First-principles data

isolated system of one neutral xenon atom and one neutral hafnium atom, interaction energy as a fraction of the bare internuclear repulsion, lowest state identified by scalar-relativistic r2SCAN (remark: not checked against measurements) → screening function (0.4 Å apart) 0.0599, screening function (0.45 Å apart) 0.0464, screening function (0.5 Å apart) 0.0367, screening function (0.6 Å apart) 0.0241, screening function (0.7 Å apart) 0.0160, screening function (0.8 Å apart) 0.0109